First-principles data

AlH2(N(CH3)2) on the Al-terminated Al3Ti(110) surface by rev-vdW-DF2 (remark: some starts fell apart, so it may be short-lived) → longest Al-H bond length within the adsorbate 1.83 Å
adsorbed AlH2(acac) on the mixed Al/Ni-terminated NiAl(110) surface, acac: acetylacetonate by rev-vdW-DF2 → longest Al-H bond length within the adsorbate 1.92 Å
AlH2(N(CH3)2) adsorbed at the Al/Sc-terminated (111) face of Al3Sc by rev-vdW-DF2 → longest Al-H bond length within the adsorbate 1.67 Å